When an In atom (bonded to 5 O; 2.24 Å from the defect) at an O vacancy (charge +2; the missing O was bonded to 1 In and 2 Zn; nearest metals In at 2.2 Å, Zn at 2.4 Å, Zn at 2.5 Å, Ga at 2.7 Å and Ga at 2.8 Å) in amorphous InGaZnO4 is calculated with r2SCAN (remark: not checked against measurements; a learned potential made the glass; without the cell's charged background, about 0.2 eV higher per unit of positive charge; with the core hole its sign may differ), the In 1s XPS binding energy shift (initial-state approximation) referenced to the mean of all In sites in the defect-free film is 0.44 eV and the initial-state chemical shift of the In 1s XPS binding energy from the same atom's defect-free value is 0.33 eV.